DFT results

We ran HSE12 on the (100) surface of Pb5Se2Te3 (space group I4/mmm) (4.5 Å film) and found that its calculated direct gap E$_g$,dir is 2.042 eV.
We ran PBEsol on a Fe substitutional on Ir (FeIr) in tetragonal IrCoSi (space group P4/nmm) (1 out of 8) and found that its density of electronic states g(E) within roughly 0.4 eV on either side of the Fermi level is 1.033 states/eV per atom, its spin polarization ratio near the Fermi energy is -10.40 %, its cell spin magnetic moment is 4.95 μ_B and its maximum atom-resolved spin moment is 2.377 μ_B.